Calculated properties

| Compound | Space group | Case | Method | Remark | Result |
|---|---|---|---|---|---|
| reduced-density amorphous InGaZnO₄ (ρ = 4.75 g cm⁻³) | - | Ga atom (bonded to 4 O at 1.81 to 1.94 Å) (the higher in coupling of 2 such), quenched structure 1, no defects | r²SCAN with semicore states | such values missed their lab check; a learned potential made the glass | C_Q(⁷¹Ga) 26.9 MHz |
| ring cleavage of surface-bound cyclo[CH(O)CHCHCHCH] to give the open-chain species CHCHCHCHCHO* on Cu(111) | - | - | rev-vdW-DF2 | this method missed its lab check | reaction barrier measured from the adsorbed reactant 0.77 eV |
| Ar + Pt system (two neutral atoms in free space) | - | lowest state identified, negative values mean the platinum end is negative | scalar-relativistic r²SCAN | - | dipole moment at R = 2.2 Å -0.84 D; dipole moment at R = 2.4 Å -2.04 D; dipole moment at R = 2.6 Å -1.60 D; dipole moment at R = 2.8 Å -1.19 D |
| initially clean monoclinic ZrO₂(1̄11) with 3.0 HBr per nm² adsorbed | - | surface unit cell of 1.33 nm² | r²SCAN+rVV10 | a rebuilt layer, which a real surface needn't reach | nbb,broken per simulation cell 2 |
| alpha-gallium nitride | - | Si incorporated on the N sublattice | r²SCAN with HSE06 band edges | this method missed its lab check on levels | zero-phonon line (ZPL) for hole capture at q = -1 1.83 eV; relaxation energy for hole capture in charge state -1 0.47 eV; ⟨ħω⟩ (h⁺ capture, initial q = -1) 60 meV; lower-bound Huang-Rhys factor for capture of a hole by the defect with charge -1 7.7; classical hole capture barrier from the configuration coordinate diagram (initial charge -1) 0.99 eV; emission FWHM at 300 K for hole capture in charge state -1 0.43 eV |
| Σ9 (114)[1-10] symmetric tilt grain boundary in fluorite NiSi2 | - | - | r²SCAN | a lower structure may exist | shortest Ni–Ni interatomic distance 2.52 Å; minimum Ni-Si distance 2.21 Å; shortest Si–Si interatomic distance 2.31 Å |
| Mn substituting for Al at the Σ5 (310)[001] symmetric tilt grain boundary in RhAl with the CsCl structure | - | A = 0.84 nm² per solute | RPBE | not checked against measurements | ΔW_sep per solute atom (Rice-Wang), as-cleaved solute site, negative for embrittlement 0.07 eV |
| perovskite-phase CaGeO₃ | - | space group Pnma, zero stress, pseudocubic axes with a ≤ b ≤ c | r²SCAN+rVV10 | - | a-axis length 3.719 Å; b-axis lattice constant 3.723 Å; c 3.723 Å; V/f.u. 51.55 Å3 |
| diamond cubic silicon | - | Cu substitutional, total magnetic moment 0 μB for q = -1 and 1 μB for q = -2 | r²SCAN | the spin is unsure; such values missed their lab check | E(q = -1, Req of q = -2) − E(q = -1, Req of q = -1) 0.08 eV; S (q = -1, from the q = -2 geometry) 3.6; effective vibrational quantum ħΩ at charge -1 along the generalized coordinate Q between charge states -1 and -2 21 meV; E(q = -2, Req of q = -1) − E(q = -2, Req of q = -2) 0.08 eV; S (q = -2, from the q = -1 geometry) 3.9; effective vibrational quantum ħΩ at charge -2 along the generalized coordinate Q between charge states -1 and -2 21 meV |
| gas-phase reaction e + CH₂CN → CHCN + H⁺ + 2e | - | parent molecule: cyanomethyl radical | ωB97M-V//ωB97X-D3(BJ) | not checked against measurements | thermodynamic threshold (T = 0 K) 17.85 eV |
| charge-compensated La-doped tetragonal Hf₀.₅Zr₀.₅O₂ (P42/nmc) with La on 6.25% of cation sites and vacancies on 1.56% of O sites | - | in-plane lattice fixed to the polar phase's (111) plane at +3% biaxial strain, most stable orientation of this phase, one Hf₁₅Zr₁₅La₂O₆₃ special quasirandom structure | r²SCAN+rVV10 | the tetragonal cell is distorted, and is tetragonal only on average | ECN(La) 7.0; average bond length of La 2.431 Å; ECN(Hf) 6.4; average bond length of Hf 2.132 Å; ECN(Zr) 6.5; average bond length of Zr 2.159 Å |
| the gas-phase reaction SiF3N(CH3)2 → SiF3N(CH2)(CH3) + H | - | - | a collision-limit estimate on ωB97M-V//PBE0-D3(BJ) with Lindemann falloff | not checked against measurements | log10 of the upper limit to the rate constant in s⁻¹ at 300 °C in 100 Pa of N₂ -18.1 |
| step in which adsorbed MoO₂Br₂ and adsorbed Si react to give adsorbed MoO₂Br and adsorbed SiBr on Mo(111) | - | - | RPBE//rev-vdW-DF2 | a reactant or product has no intact minimum | activation energy relative to the separately adsorbed reactants 0.80 eV |
| reaction Ti(CH₃)(NH₂)Cl₃* + H* → Ti(NH₂)Cl₃* + CH₄* on the N/Ti-terminated TiN(100) surface | - | - | harmonic transition-state theory on rev-vdW-DF2 | this method missed its lab check on barriers | log₁₀(k1/s⁻¹), forward step, per site with θ = 1 for each adsorbed reactant, T = 200 °C 0.0; log₁₀(k1/s⁻¹), forward step, per site with θ = 1 for each adsorbed reactant, T = 300 °C 2.1; log₁₀(k1/s⁻¹), forward step, per site with θ = 1 for each adsorbed reactant, T = 400 °C 3.6; log10(k_rev/s⁻¹) at 300 °C, per site at unit coverages -11.2 |
| zinc-blende InAs | F-43m | H on As's site, charge +2, H relaxed off the site, like an interstitial beside a vacancy, no free-carrier scattering, 1e20 defects/cm³ | PBEsol (partly with r²SCAN force constants) + T-matrix and Boltzmann transport | the same calculation in r2SCAN missed its lab check on dopants that give free carriers; the defect's scattering is probably a little low; the host's gap nearly or wholly closes in this functional | relative lowering of the 300 K lattice thermal conductivity 65 %; excess thermal resistivity at 300 K 88 m K/kW |
| structurally rearranged NH₂- and NH-functionalized amorphous Si₃N₄ with fluorine in place of 1.7 NH₂ groups per square nanometer | - | reaction NH2(surface) + 1/2 F2(g) → F(surface) + 1/2 N2(g) + H2(g), surface unit cell of 1.16 nm² | rev-vdW-DF2//r²SCAN+rVV10 | not checked against measurements; its edge-sharing tetrahedra may be unusually reactive; one patch of a glass that a learned potential made | mean differential reaction energy over the range from zero to this coverage -2.82 eV |